First-principles data

- α-cristobalite SiO2(101) with 4.9 single silanols per nm², etch step (*O)SiF3 + HCl(g) + NH3(g) → *OH + NH3(g) + SiClF3(g) (HCl breaking the last Si-O back bond, with NH3 as the proton's relay; once the site has reacted with 2 HF), 1.63 nm² cell: HSE06-D3(BJ)//r2SCAN+rVV10 (remark: not checked against measurements) reaction energy (from the separated reactants to the separated products) 0.56 eV, reaction energy (from the separated reactants to the separated products, at the best site found) 0.38 eV, reaction energy (from the separated reactants to the adsorbed products, before desorption) -0.57 eV
- the reaction HfH(cyclo[CCHCHCHCH])(Cp)* → Hf(cyclo[CCHCHCHCH])(Cp)* + H* on Hf/N-terminated HfN(100): optB88-vdW//rev-vdW-DF2 (remark: this method puts whole depositions too far uphill) reaction energy (each species adsorbed separately) 0.65 eV